Compound, Space group, Case, Theory, Remark, Result
beta-Si3N4, P6_3/m, "missing N atom, charge +2, spin 1/2, on the N site with 3 Si at a mean 1.73 Å, about Cs symmetry, nucleus: N with 3 Si at 1.68 to 1.76 Å, 3.79 Å from the atom with the most spin, mean of 2 alike", r2SCAN on HSE06 geometries, this charge is never the stable one; in a test radical the isotropic part was over 25% off the all-electron value, isotropic ¹⁴N hfcc 4.74 MHz; ¹⁴N dipolar HFCC A_dip (A∥ = A_iso + 2A_dip) 1.20 MHz
InGaZnO4, P2/m, "pair made of a Si substitutional on Ga and the O self-interstitial, Ga and Zn ordered in rows, charge 0, spin 1/2, about C1 symmetry, nucleus: In with 6 O at 2.14 to 2.26 Å, 3.59 Å from the atom with the most spin", HSE06 hybrid DFT, this charge is never the stable one, spin density integrated over the atom's Voronoi cell 0.000 electrons
bare Ru(0001), -, "C atom (bonded to 3 H and Si; one of 3 alike) of intact adsorbed SiMe3(OH), coverage 0.99 per nm²", PBEsol ΔSCF on r2SCAN+rVV10 geometries, not checked against measurements, "core-level C 1s binding-energy shift (relative to C bonded to 3 H and Si in gaseous SiMe3(OH), after adding the adsorbate-free surface's work function) -0.77 eV"
H-terminated Si(001)-2×1 (except at the reaction site), -, "reaction SiF4(g) → SiF3* + F* (dissociative adsorption) at the two atoms of one dimer (bare Si and bare Si), simulation cell of area 2.36 nm²", r2SCAN+rVV10, -, zero-point energy correction to the activation barrier from the adsorbed state -0.02 eV; ZPE(TS) − ZPE(separated reactants) 0.00 eV; ΔZPE_ads (pre-reaction state) 0.02 eV; zero-point correction to the reaction energy (from the separated reactants to the product) 0.02 eV
C, Fd-3m, "interstitial W, neutral, 1e20 defects/cm³", r2SCAN + T-matrix and Boltzmann transport, this method missed its lab check, lattice thermal conductivity at 300 K with a boundary scattering length of 20 nm 56.5 W m⁻¹ K⁻¹; lattice thermal conductivity at 300 K with a boundary scattering length of 100 nm 135 W m⁻¹ K⁻¹; lattice thermal conductivity at 300 K with a boundary scattering length of 1000 nm 223 W m⁻¹ K⁻¹
α-quartz SiO2, -, "Pt substitutional on Si, charge +1, spin 1/2, about C2 symmetry, nucleus: O with 1 Si at 1.68 Å and 1 Pt at 1.88 Å, 1.88 Å from the atom with the most spin, mean of 2 alike", DD-PBE0 on HSE06 geometries, the ground state is unsure, isotropic ¹⁷O hyperfine constant A_iso -2.83 MHz; anisotropic part b of the ¹⁷O hyperfine interaction (A∥ = a_iso + 2b) -45.8 MHz; eQV_zz/h at the ¹⁷O nucleus -11.2 MHz; spin density integrated over the atom's Voronoi cell 0.229 electrons
MoHCp(CO) adsorbed on Mo(110), -, -, rev-vdW-DF2, this method missed its lab check, formation energy w.r.t. Mo(s) + CH4(g) + H2O(g) + H2(g) 4.06 eV
Zn-doped zincblende GaN (18.8% cation substitution) with charge-compensating vacancies on 6.25% of the N sites, -, "relaxed lattice parameters and positions (zero stress), one Ga39Zn9N45 SQS, no configurational averaging", GGA-PBEsol, not checked against measurements, relative energy with respect to the wurtzite phase 27.8 meV per formula unit
In-Zn-O in the amorphous phase (In:Zn at. ratio 1:3), -, "O atom (bonded to 1 In and 3 Zn; 3.10 Å from the defect) at an O vacancy (charge +2; the missing O was bonded to 2 In and 2 Zn; nearest metals Zn at 1.8 Å, Zn at 2.4 Å, In at 2.6 Å, Zn at 2.6 Å and In at 2.7 Å)", r2SCAN meta-GGA, "not checked against measurements; a learned potential made the glass; without the cell's charged background, about 0.2 eV higher per unit of positive charge; with the core hole its sign may differ", initial-state chemical shift of the O 1s binding energy from its mean in the defect-free film 0.68 eV; initial-state chemical shift of the O 1s XPS binding energy from the same atom's defect-free value 0.09 eV
OH-terminated amorphous HfO2 (6.7 OH nm⁻²), -, "reaction HfCl4 → HfCl3* + Cl* at a full inhibitor layer of benzenethiol (bound by PhSH + OH* → C6H5S* + H2O; 4.2 per nm²), less one molecule per cell,, supercell area of 1.19 nm²", optB88-vdW//r2SCAN+rVV10, not checked against measurements; one patch of a glass that a learned potential made, ΔE_rxn (separated reactants → adsorbed products) -0.53 eV
rutile TiO2 with 2 Ti replaced by Y and 1 oxygen vacancy in a supercell of 12 formula units, -, "lowest-energy configuration found, relaxed to zero stress, space group P1, ideal rutile axes with a ≤ b, single domain at 0 K and constant strain", DFT-LDA, "the same calculation in r2SCAN+rVV10 missed its lab check; the rutile cell can't hold a distortion that may lower it; a very soft mode makes the permittivity uncertain along one axis; functionals disagree on whether it's polar; the soft mode is very sensitive to the pseudopotentials; the cell is polar, so this may be a frozen ferroelectric's response; undoped rutile TiO2 comes out much too soft", smallest principal component of the static permittivity tensor 23.4; intermediate principal static dielectric constant 60.6; static dielectric constant κ along the highest-permittivity principal axis 83.7
Al(CH3CH(CH2)CH3)2Br* → Al(CH3CH(CH2)CH3)Br* + CH3CH(CH2)CH3* on the Al-terminated γ-TiAl(110) surface, -, -, RPBE//rev-vdW-DF2, this method puts whole depositions too far uphill, reaction energy at infinite separation of the adsorbed species -0.40 eV
amorphous hydrogenated silicon nitride (SiN:H) with 20 atomic percent hydrogen (simulation cell Si44N62H26), -, "reaction Si-N + HF → Si-F + H-N of one molecule with one Si-N bond, before the molecule arrives at one representative 1.8 Å Si–N bond, attacked Si coordinated by 4 N, leaving N by 3 Si at 113° and 140° to that bond", r2SCAN+rVV10, the glass is a bond-switching model, Bader atomic charge Q of the attacked silicon centre 3.08 e; net atomic charge of the leaving N from Bader analysis -2.30 e
amorphous InGaZnO_x (In/Ga/Zn molar ratio 1/1/4), -, "O atom (bonded to 2 In and 2 Zn; 3.08 Å from the defect) at an O vacancy holding one H (charge -1; as H on metal; the missing O was bonded to 1 In and 3 Zn; nearest metals Zn at 1.6 Å, Zn at 1.8 Å, In at 2.0 Å, Zn at 2.1 Å and Zn at 3.5 Å)", HSE06 on r2SCAN geometries, "such values missed their lab check; a learned potential made the glass; it may ionize in a larger cell; metals trap two of the electrons, and in HSE06 such forms are almost never as stable as charge +1", NQCC C_Q for ¹⁷O -2.03 MHz